According to PBEsol on HSE06 geometries, the Sn$_\text{Si}$–As$_\text{Si}$ pair in alpha-quartz SiO$_{2}$ in P3$_{2}$21 (charge 0, spin 1/2, about C1 symmetry, nucleus: O with 1 Si at 1.63 Å and 1 As at 1.75 Å, 1.75 Å from the atom with the most spin) (remark: this charge is never the stable one) has a ¹⁷O isotropic hyperfine coupling constant of -40.2 MHz, an electron–nuclear dipolar coupling constant T for ¹⁷O (A∥ = A$_{iso}$ + 2T) of -9.95 MHz, a ¹⁷O nuclear quadrupole coupling e²Qq/h of -7.00 MHz and a Voronoi atomic spin population ρ of 0.059 electrons.
According to DD-PBE0 on HSE06 geometries, Ti$_\text{Hf}$ in HfO$_{2}$ in Pca2$_{1}$ (charge +1, spin 1/2, about C1 symmetry, nucleus: O with 1 Ti at 1.89 Å and 2 Hf at 2.22 to 2.52 Å, 2.29 Å from the atom with the most spin) (remark: a lower, rearranged state exists; the electron may be partly the host's own) has a ¹⁷O isotropic hyperfine coupling constant of -40.7 MHz, an electron–nuclear dipolar coupling constant T for ¹⁷O (A∥ = A$_{iso}$ + 2T) of -60.0 MHz, a ¹⁷O nuclear quadrupole coupling e²Qq/h of -5.77 MHz and a Voronoi atomic spin population ρ of 0.377 electrons.
According to r2SCAN on HSE06 geometries, the O$_\text{i}$–Y$_\text{Al}$ pair in α-Al$_{2}$O$_{3}$ (charge +1, spin 1/2, about C1 symmetry, nucleus: O with 4 Al at 1.86 to 2.03 Å, 2.33 Å from the atom with the most spin) (remark: in a test radical the isotropic part was over 25% off the all-electron value) has a ¹⁷O isotropic hyperfine coupling constant of -26.6 MHz and an electron–nuclear dipolar coupling constant T for ¹⁷O (A∥ = A$_{iso}$ + 2T) of -20.6 MHz.
According to PBEsol on HSE06 geometries, the Ti$_\text{Hf}$–C$_\text{O}$ pair in HfZrO$_{4}$ in Pc (polar orthorhombic phase, Hf and Zr in alternate (001) planes, charge +1, spin 1/2, on the O site with 2 Hf and 1 Zr at a mean 2.11 Å, about C1 symmetry, nucleus: O with 2 Zr at 2.00 to 2.08 Å and 1 Ti at 2.33 Å, 2.64 Å from the atom with the most spin) (remark: this charge is never the stable one) has a ¹⁷O isotropic hyperfine coupling constant of -11.3 MHz, an electron–nuclear dipolar coupling constant T for ¹⁷O (A∥ = A$_{iso}$ + 2T) of -4.32 MHz and a Voronoi atomic spin population ρ of 0.032 electrons.
At the DD-PBE0 on HSE06 geometries level, Al on Ga's site next to Fe on Ga's site in beta-Ga2O3 in C2/m (charge 0, spin 5/2, on the Ga site with 6 O at a mean 2.00 Å and the Ga site with 6 O at a mean 2.00 Å, about C1 symmetry, nucleus: O with 2 Ga at 1.83 to 1.95 Å and 1 Fe at 1.96 Å, 1.96 Å from the atom with the most spin) shows a ¹⁷O isotropic hyperfine coupling constant of -13.2 MHz, an electron–nuclear dipolar coupling constant T for ¹⁷O (A∥ = A$_{iso}$ + 2T) of -2.55 MHz, a ¹⁷O nuclear quadrupole coupling e²Qq/h of 4.43 MHz and a Voronoi atomic spin population ρ of 0.133 electrons.
At the r2SCAN on HSE06 geometries level, the Sc$_\text{Mg}$–B$_\text{Mg}$ pair in B1 MgO (charge +1, spin 1/2, about Cs symmetry, nucleus: O with 4 Mg at 1.98 to 2.12 Å and 1 Sc at 2.04 Å, 2.76 Å from the atom with the most spin, mean of 2 alike) (remark: in a test radical the isotropic part was over 25% off the all-electron value) shows a ¹⁷O isotropic hyperfine coupling constant of -45.1 MHz and an electron–nuclear dipolar coupling constant T for ¹⁷O (A∥ = A$_{iso}$ + 2T) of -5.15 MHz.
According to DD-PBE0 on HSE06 geometries, the Va$_\text{O}$–Al$_\text{Zr}$ pair in baddeleyite (ZrO$_{2}$) (charge 0, spin 1/2, on the O site with 3 Zr at a mean 2.09 Å, about C1 symmetry, nucleus: O with 4 Zr at 2.16 to 2.28 Å, 2.23 Å from the atom with the most spin) has a ¹⁷O isotropic hyperfine coupling constant of -6.62 MHz, an electron–nuclear dipolar coupling constant T for ¹⁷O (A∥ = A$_{iso}$ + 2T) of -1.42 MHz, a ¹⁷O nuclear quadrupole coupling e²Qq/h of -0.54 MHz and a Voronoi atomic spin population ρ of 0.010 electrons.
At the PBEsol on HSE06 geometries level, the Si$_\text{Y}$–Al$_\text{Y}$ pair in cubic Y$_{2}$O$_{3}$ in Ia$\bar{3}$ (charge 0, spin 1/2, on the Y site with 6 O at a mean 2.28 Å and the Y site with 6 O at a mean 2.28 Å, about C1 symmetry, nucleus: O with 4 Y at 2.23 to 2.29 Å, 4.26 Å from the atom with the most spin) (remark: this charge is never the stable one) shows a ¹⁷O isotropic hyperfine coupling constant of -15.5 MHz, an electron–nuclear dipolar coupling constant T for ¹⁷O (A∥ = A$_{iso}$ + 2T) of -2.73 MHz, a ¹⁷O nuclear quadrupole coupling e²Qq/h of -0.99 MHz and a Voronoi atomic spin population ρ of 0.058 electrons.